tetragonal YIrPtSi₂ (P4/nmm, #129) by HSE06 → theoretical band gap 0.0 eV
orthorhombic V₂O₅(100) slab (Pmmn, #59), film thickness 7.1 Å by HISS (remark: doubtful: it includes the strain energy of another functional's geometry) → surface energy 0.5 J/m2
monoclinic Ca₂ZnNAs (P2₁/m, #11) by PBEsol → volume 19 Å³/atom
Ba2TiRuO6 (Cmmm) by r2SCAN → density of states within about 0.4 eV of the Fermi level 0.170 states/eV per atom, spin polarisation near the Fermi level -51.42 %, largest spin moment on one atom 1.108 μB